Simulation summary

Crystal  Symmetry  System  Theory  Result
YBeTaO5  C2/c  -  r²SCANh  high-frequency dielectric constant 3.99; frequency of the lowest-lying optic mode at the zone centre -86 cm-1; highest phonon frequency at Γ with the non-analytical term correction 946 cm-1
Re3CoO  P-3m1  -  r2SCAN  V/N 13.2 Å^3/atom
BaB6O10  P2_1  -  r2SCAN  density ρ 4.19 g/cm3; decomposition energy ΔEd (compound minus competing phases) 21 meV per atom; crystal binding energy relative to isolated atoms 6.69 eV/atom
MgSe2  Pnnm  temperature: 300  r2SCAN  maximum directional lattice thermal conductivity at 300 K from the Boltzmann transport equation with r2SCAN 8.85 W/(m K); isotropic average of the lattice thermal conductivity tensor at 300 K without isotopic disorder (phonon Boltzmann equation, r2SCAN meta-GGA) 7.12 W/(m K); four-phonon contribution to the total scattering rate of heat-carrying phonons at 300 K (BTE, r2SCAN) 11.4 %; r2SCAN BTE mean free path Λ50 at 50% thermal conductivity accumulation at 300 K 28.3 nm; BTE-calculated LTC along the a axis at 300 K using r2SCAN 6.31 W/(m K); component of the lattice thermal conductivity tensor along b at 300 K (DFT-r2SCAN, BTE) 5.24 W/(m K)